Simulation summary

compound  space group  theory  result
magnesium hydrogen selenite (Mg(HSeO3)2)  P2_1/c  r²SCAN  quadrupole coupling size (H) 0.174 MHz; highest NQR line (H) 0.138 MHz; field gradient Vzz (Se) -38.8 ×10²¹ V/m²; field gradient's asymmetry (Se) 0.49
BiSF  P6_3mc  r²SCAN  quadrupole coupling size (S) 3.52 MHz; highest NQR line (S) 1.76 MHz; field gradient Vzz (F) -4.68 ×10²¹ V/m²; field gradient's asymmetry (F) 0.00
TiPd5Cu2  Pbam  r²SCAN  quadrupole coupling size (Cu) 10.1 MHz; highest NQR line (Cu) 5.11 MHz
Rb2YbMgAs2  P-4m2  r2SCAN+rVV10  quadrupole coupling size (Mg) 4.92 MHz; highest NQR line (Mg) 1.48 MHz; field gradient Vzz (As) -11.6 ×10²¹ V/m²; field gradient's asymmetry (As) 0.65; quadrupole coupling size (As) 87.3 MHz; highest NQR line (As) 46.6 MHz